Simulation summary

## ordered Ge0.0625Si0.9375 (Amm2), -0.8% biaxial strain in the (010) plane
PBEsol results
longest distance from Si to its first shell of neighbours: 2.394 Å
strain normal to the (010) plane: 0.438 %

## Y2PCl3 (P4/mmm)
MACE-MPA-0 (machine-learned potential) results
lowest optical phonon at the zone centre (negative if imaginary): 29.36 cm⁻¹

## ordered AlP0.25As0.5Sb0.25 (Pm)
PBEsol results
shortest distance from P to its first shell of neighbours: 2.359 Å
longest distance from P to its first shell of neighbours: 2.408 Å

## ordered Ga0.4Al0.6Sb (Imm2), -1.5% biaxial strain in the (100) plane
r2SCAN results
lattice constant a: 4.403 Å
lattice constant b: 21.46 Å
lattice constant c: 6.066 Å
density: 4.803 g/cm³
mean distance to the nearest neighbour: 2.638 Å
shortest distance from Ga to its first shell of neighbours: 2.629 Å

## Pb2RuSnO6 (P4/mmm)
SevenNet-0 (machine-learned potential) results
formation energy: -1.2 eV/atom

## CuRuRhNiAl4 (Pmm2), +2.25% shear strain between [100] and [010]
SCAN results
theoretical band gap: 0.0 eV

## AuCuHg2Si2 (F222)
AM05 results
theoretical band gap: 0.0 eV

## CsMnSnO4 (Pna2_1)
PBE+U results
largest spin moment on one atom: 3.780 μB

## ordered In0.5Ga0.5As0.5Sb0.5 (Pmm2)
PET-MAD-S 1.6 (machine-learned potential) results
formation energy: -0.3 eV/atom

## ZrS2, sheet
HSE06 results
theoretical smallest direct gap: 2.605 eV

## ordered CdSn0.5Ge0.5As2 (I-4)
r2SCAN results
formation energy: -0.2 eV/atom

## NbAg (Cmmm), on the lattice of MoAg
TPSS results
density of states within about 0.2 eV of the Fermi level: 0.811 states/eV per atom
mean Fermi velocity: 5.905 10⁵ m/s

## SnReS2Te2 (P-6m2)
PBE+D3(BJ) results
density: 7.574 g/cm³
mean distance to the nearest neighbour: 2.838 Å
lattice constant a: 3.308 Å
lattice constant c: 14.44 Å
mean distance from the Sn site to its 6 nearest neighbours: 3.276 Å

## Ti3PtSi4 (Pm)
PBEsol results
shortest distance from Si to its first shell of neighbours: 2.426 Å
longest distance from Si to its first shell of neighbours: 2.762 Å

## GeTiO4 (P-42_1m), on the lattice of GeSiO4
PBEsol results
lowest optical phonon at the zone centre (negative if imaginary): -124.0 cm⁻¹
mean electronic relative permittivity: 5.751
long-wavelength refractive index (mean over directions): 2.398

## ordered YSc0.5In0.5N2 (R3m), -3.6% biaxial strain in the (0001) plane
mBJ results
theoretical smallest direct gap: 2.048 eV